{"compound": "NbV3Ga2C2", "space_group": "P3m1", "method": "DFT-r2SCAN", "electrons per atom (filled shells, Ga 4p)": 2.2, "band centre from the Fermi level (filled shells, Ga 4p) [eV]": -3.32, "electrons per atom (filled shells, C 2p)": 3.2, "band centre from the Fermi level (filled shells, C 2p) [eV]": -4.65}
{"compound": "SnSrGeBr6", "space_group": "P4_2nm", "method": "r2SCAN+rVV10", "formation energy [eV/atom]": -1.2}